Computed values

At the r2SCAN+rVV10 level, an isolated slab with 6 metal-atom layers built from bulk P21/c HfO2 in the (-111) orientation (bare, doped with 1 Ta for Hf and 1 N for O per 44 Å² cell, dopants in the middle layers) (remark: not checked against measurements) shows an average bond-vector distortion on doping, cation layer 1 from the surface, two-face average of 0.01 Å, an average bond-vector distortion on doping, cation layer 2 from the surface, two-face average of 0.02 Å and an average bond-vector distortion on doping, cation layer 3 from the surface, two-face average of 0.06 Å.

According to HSE06 ΔSCF on r2SCAN geometries, amorphous indium-zinc oxide (5:1 In:Zn) (defect-free, quenched sample 5) (remark: such values missed their lab check; a learned potential made the glass) has a shift of the mean ΔBE (O 1s − In 3d) from its value in crystalline In2O3 of -0.13 eV and a shift of the mean ΔBE (O 1s − Zn 2p) from its value in crystalline ZnO of -0.49 eV.

At the r2SCAN+rVV10 level, a lone Ta adatom on 1.5% biaxially compressed Pt(111) (remark: the program warned about an electronic state) shows a shortest distance to an Pt atom at the transition state of the lowest-barrier hop of 2.33 Å, a z_TS − z_top(clean) for the lowest-barrier hop of 1.70 Å, a q_Bader(TS), lowest-barrier hop of 1.46 e and an abs(m_s) of the adatom from Hirshfeld partitioning, saddle point of the lowest-barrier hop of 0.00 μB.

At the RPBE//r2SCAN+rVV10 level, the reaction O-H* + Zr(NMe2)4 → O-Zr(NMe2)3* + HNMe2 (first ligand exchange) on monoclinic ZrO2(-111) with a hydroxylated surface: terminal OH 2.3 nm⁻², bridging OH 2.3 nm⁻², H2O 2.3 nm⁻² (1.33 nm² cell) (remark: not checked against measurements; includes a rearrangement after desorption; other bonds change too) shows a desorption energy of the gaseous product of -0.74 eV.

According to DD-r2SCAN, Sb on N's site in wurtzite AlN [P63mc] (net spin 1 μB at charge +1 and 0 μB at charge 0) (remark: such values missed their lab check) has a full width at half maximum of the emission band at 0 K for electron capture at charge +1 of 0.53 eV.

At the HSE06 on r2SCAN geometries level, a Zn atom (bonded to 4 O; 2.58 Å from the defect) at interstitial H (charge -1; as a hydroxyl; nearest metals Zn at 2.5 Å, Zn at 2.5 Å, Zn at 2.6 Å, Zn at 2.6 Å and Zn at 2.9 Å) in amorphous gallium-zinc oxide (1:5 Ga:Zn) (remark: such values missed their lab check; a learned potential made the glass; it may ionize in a larger cell; metals trap two of the electrons, and in HSE06 such forms are almost never as stable as charge +1; includes a lasting rearrangement of the glass; the sign means little, as η is near 1) shows an electric quadrupole interaction constant C_Q(⁶⁷Zn) of -21.4 MHz.

At the DD-PBE0 level, the N dopant at the O site of amorphous Ga-Zn-O with cation ratio Ga:Zn = 5:1 (at an O site originally bonded to Ga at 1.84 Å, Ga at 1.88 Å, Ga at 1.90 Å) (remark: a learned potential made the glass; not checked against measurements, and a related check on crystals missed; one site in one model) shows a ΔE_rxn of O vacancy filling (½N2 reference, charge 0 → -1, E_F = E_C, negative when favored) of -1.75 eV and a ΔE_rxn of O vacancy filling (½N2 reference, charge +2 → -1, E_F = E_C, negative when favored) of -4.41 eV.

At the r2SCAN+rVV10 level, the band of the Si-O stretch of O bonded to Mo and Si (mixed with the Mo-O stretch of O bonded to Mo and Si; one mode per cell) at the reacting site before the step O-MoCl3(OH)* + H2O → O-MoCl2(OH)2* + HCl (earlier: MoCl5 binds at O-H and loses Cl as HCl, then H2O replaces the grafted group's Cl with OH, releasing HCl) on low-cristobalite SiO2(101) (single-silanol coverage: 4.9 nm⁻²) (1.6 nm² cell) shows an average interatomic distance in the bonds that stretch of 1.665 Å, a bond-projected interatomic force constant in Cartesian coordinates of 14.8 eV/Å² and a band composition (share of the assigned motion) of 48 %.